Calculated properties

| compound | symmetry | theory | bulk modulus [GPa] |
|---|---|---|---|
| Hf4GeC3 | Pm-3m, no. 221 | PET-OMAD-S (machine-learned potential) | 229 |